Simulation summary

DFT (PBEsol) predicts that Al-site Sc in A15 AlMo3 (1 in 8) has an energy of substitution of 1.7 eV. rVV10 gives Ta-site Au (14-fold site) in tantalum selenide (Ta2Se) [P4/nmm] (1 in 16) an energy of substitution of 1.2 eV. rev-vdW-DF2 gives Bi-site Pb (site 2 of 3) in intermetallic La2RhBi4 [P-4m2] (1 in 16) an energy of substitution of 0.3 eV. HSE06 hybrid DFT gives S substituting for C in TiNb3CN3 [Pm-3m] (1 in 4) (remark: doubtful: it includes the strain energy of another functional's geometry) an energy of substitution of 1.3 eV. SG4 gives Zr-site Sn (15-fold site) in zirconium iridium nitride (Zr3IrN) [Cmcm] (1 in 18) (remark: doubtful: it includes the strain energy of another functional's geometry) an energy of substitution of 1.6 eV. r2SCAN+rVV10 gives Cr substituting for Ru (site 1 of 2) in PbSnRu2O6 [R3] (1 in 6) an energy of substitution of -3.7 eV. BEEF-vdW gives Ga-site Sn in indium gallium aluminum antimonide (InGa2AlSb4) [P-42m] (1 in 8) (remark: doubtful: it includes the strain energy of another functional's geometry) an energy of substitution of 0.7 eV. vdW-DF2 gives Ga-site Sn (4-fold site) in intermetallic Sr2Rh4ZnGa3 [C222] (1 in 9) (remark: doubtful: it includes the strain energy of another functional's geometry) an energy of substitution of 0.5 eV. optPBE-vdW predicts that Hf-site Sn in hafnium zirconium sulfide (HfZr2S6) [R-3] (1 in 4) (remark: doubtful: it includes the strain energy of another functional's geometry) has an energy of substitution of 4.4 eV. DFT-LDA predicts that Pt-site Ni in intermetallic PtAuAgZn [P4mm] (1 in 8) (remark: doubtful: it includes the strain energy of another functional's geometry) has an energy of substitution of 0.6 eV. r2SCAN meta-GGA gives Ga-site Zn in beryllium copper gallium telluride (Be2CuGaTe4) [I-42m] (1 in 4) an energy of substitution of 0.2 eV. BEEF-vdW gives W substituting for Ta in TaMo3 [P4/nmm] (1 in 8) (remark: doubtful: it includes the strain energy of another functional's geometry) an energy of substitution of 0.5 eV. MACE-MPA-0+D3(BJ) (machine-learned potential) gives Co substituting for Cu in stannite Cu2CdSnSe4 [I-42m] (1 in 8) an energy of substitution of 0.7 eV. DFT-LDA predicts that Sb-site Hg in tellurantimony (antimony(III) telluride) (1 in 14) (remark: doubtful: it includes the strain energy of another functional's geometry) has an energy of substitution of 0.4 eV. r2SCAN+SOC gives Hg substituting for Zn in ScAuZnIn [F-43m] (1 in 8) (remark: doubtful: it includes the strain energy of another functional's geometry) an energy of substitution of 0.0 eV. rVV10 predicts that Sb-site Se (next to 4 Ga) in AlGa3PSb3 [Amm2] (1 in 12) (remark: doubtful: it includes the strain energy of another functional's geometry) has an energy of substitution of -0.5 eV. r2SCAN meta-GGA predicts that Al-site In (site 7 of 8) in Al8PAs3Sb4 [Pm] (1 in 16) has an energy of substitution of 0.4 eV. r2SCAN-L gives Ta-site Ag (site 1 of 2) in strontium tantalum oxide (SrTa4O11) [P6_322] (1 in 8) (remark: doubtful: it includes the strain energy of another functional's geometry) an energy of substitution of 13.2 eV. r2SCAN meta-GGA predicts that Fe substituting for Ti (site 2 of 2) in D024 TiPt3 [P63/mmc] (1 in 8) has an energy of substitution of 2.4 eV. DFT (PBEsol) predicts that Ge-site Si in titanium ruthenium germanide (TiRuGe) [Pnma] (1 in 8) has an energy of substitution of -0.7 eV. PET-OMAD-S (machine-learned potential) predicts that As-site Sn (next to 1 Ga and 3 In) in GaIn5N4As2 [P1] (1 in 4) has an energy of substitution of 1.4 eV. DFT (PBEsol) gives Hg-site Ag in mercury zinc sulfide (HgZn2S3) [P2_1] (1 in 4) an energy of substitution of 0.8 eV. vdW-DF-cx gives B-site C (site 2 of 2) in tantalum niobium aluminum boride (TaNb2AlB8) [P6/mmm] (1 in 32) (remark: doubtful: it includes the strain energy of another functional's geometry) an energy of substitution of 1.8 eV. r2SCAN meta-GGA predicts that Ga-site In in intermetallic SrCaPdGa [C2] (1 in 7) has an energy of substitution of 0.1 eV.